{"formula": "Ho(SeO₃)Cl", "sg": "Pnma, no. 62", "xc": "r2SCAN", "electronic contribution to the dielectric constant": 3.20, "ionic dielectric constant ε_ion": 5.10, "RI": 1.79, "double refraction": 0.098, "below-gap reflectance": 0.080, "high-frequency polarizability α_∞ [Å³ per formula unit]": 11.1}
{"formula": "Ga2S3", "sg": "R-3m", "xc": "HSE06", "electronic contribution to the dielectric constant": 7.54, "RI": 2.75, "double refraction": 0.395, "below-gap reflectance": 0.217, "high-frequency polarizability α_∞ [Å³ per formula unit]": 15.4, "expt.": "Ga2S3 (β, monoclinic, Cc): size of the birefringence 0.0239 (single crystal); Ga2S3 (γ, F-43m): electronic permittivity 5.8 (298 K, infrared reflectivity)"}
{"formula": "PbTa₂V₂O₁₁", "sg": "R-3m, no. 166", "xc": "HSE06", "electronic contribution to the dielectric constant": 4.18, "RI": 2.05, "double refraction": 0.076, "below-gap reflectance": 0.118, "high-frequency polarizability α_∞ [Å³ per formula unit]": 29.7}
{"formula": "In3AlO6", "sg": "R-3", "xc": "HSE06", "electronic contribution to the dielectric constant": 3.80, "RI": 1.95, "double refraction": 0.024, "below-gap reflectance": 0.103, "high-frequency polarizability α_∞ [Å³ per formula unit]": 13.6}
{"formula": "MgHg₃Te₄", "sg": "I-42m, no. 121", "xc": "r2SCAN and r2SCAN+rVV10", "electronic contribution to the dielectric constant": 10.5, "ionic dielectric constant ε_ion": 7.06, "RI": 3.23, "double refraction": 0.016, "below-gap reflectance": 0.278, "high-frequency polarizability α_∞ [Å³ per formula unit]": 49.8}
{"formula": "GaSnIrS2", "sg": "Cm", "xc": "r2SCAN", "electronic contribution to the dielectric constant": 11.5, "ionic dielectric constant ε_ion": 4.69, "RI": 3.39, "double refraction": 0.256, "below-gap reflectance": 0.296, "high-frequency polarizability α_∞ [Å³ per formula unit]": 18.5}
{"formula": "Cu₂ZnSiS₄", "sg": "Pc, no. 7", "xc": "HSE06", "electronic contribution to the dielectric constant": 6.01, "RI": 2.45, "double refraction": 0.044, "below-gap reflectance": 0.177, "high-frequency polarizability α_∞ [Å³ per formula unit]": 21.4}
{"formula": "Ca₃SnS₄", "sg": "P4/mmm, no. 123", "xc": "r2SCAN", "remark": "has imaginary modes", "electronic contribution to the dielectric constant": 9.40, "RI": 3.07, "double refraction": 0.916, "below-gap reflectance": 0.258, "high-frequency polarizability α_∞ [Å³ per formula unit]": 33.2, "frequency of the highest polar LO mode [cm⁻¹]": 329}
{"formula": "BaAg₂SnTe₃S", "sg": "P1, no. 1", "xc": "r2SCAN and r2SCAN+rVV10", "electronic contribution to the dielectric constant": 8.61, "ionic dielectric constant ε_ion": 5.91, "RI": 2.93, "double refraction": 0.337, "below-gap reflectance": 0.242, "high-frequency polarizability α_∞ [Å³ per formula unit]": 42.9}
{"formula": "MgGe₂O₅", "sg": "P-1, no. 2", "xc": "HSE06", "electronic contribution to the dielectric constant": 3.42, "RI": 1.85, "double refraction": 0.059, "below-gap reflectance": 0.089, "high-frequency polarizability α_∞ [Å³ per formula unit]": 8.64}
{"formula": "Ca₃Ir(CN)₃", "sg": "P6₃/m, no. 176", "xc": "r2SCAN", "electronic contribution to the dielectric constant": 5.45, "ionic dielectric constant ε_ion": 7.03, "RI": 2.34, "double refraction": 0.266, "below-gap reflectance": 0.160, "high-frequency polarizability α_∞ [Å³ per formula unit]": 23.0}
{"formula": "BaSb2O4", "sg": "C2/m", "xc": "HSE06", "electronic contribution to the dielectric constant": 3.58, "RI": 1.89, "double refraction": 0.219, "below-gap reflectance": 0.095, "high-frequency polarizability α_∞ [Å³ per formula unit]": 16.0}